Calculated properties

At the a collision-limit estimate on PBE0-D3(BJ) level, the gas-phase reaction [GeF2]2 → 2 GeF2 (remark: not checked against measurements) shows a log10 of the upper limit to the high-pressure-limit rate constant (s⁻¹) at 200 °C of 8.4, a log10 of the upper limit to the high-pressure-limit rate constant (s⁻¹) at 300 °C of 10.0 and a log10 of the upper limit to the high-pressure-limit rate constant (s⁻¹) at 400 °C of 11.2.

According to a collision-limit estimate on r2SCAN-D4//PBE0-D3(BJ), the gas-phase reaction TeCl(NEt2) → TeCl + NEt2 (remark: not checked against measurements; spin-orbit coupling is treated only roughly) has a log10 of the upper limit to the high-pressure-limit rate constant (s⁻¹) at 200 °C of -0.6, a log10 of the upper limit to the high-pressure-limit rate constant (s⁻¹) at 300 °C of 2.7 and a log10 of the upper limit to the high-pressure-limit rate constant (s⁻¹) at 400 °C of 5.0.